With LAK, we obtain for CuHf2Ir3Si4 in No. 115 (remark: doubtful: it includes the strain energy of another functional's geometry) a formation energy of -0.75 eV/atom. Calculations on Hf2O8SnZr in No. 121 with HSE06 hybrid DFT yield a theoretical band gap of 5.36 eV.